Compound	Symmetry	System	Functional	Work function [eV]
orthorhombic SnSeTe	Pnma, orthorhombic	(0 1 0) slab, film 4.0 angstroms in thickness	WC	5.01